Task: estimate the DFT-HSE06 result for the thallium tin lead sulfide Tl2SnPbS3 in Cm, No. 8 (remark: doubtful: it includes the strain energy of another functional's geometry).
Answer: ΔH_mix relative to Tl2Pb2S3 (C2/m) and Tl2Sn2S3 (C2/m) 0.839 meV atom⁻¹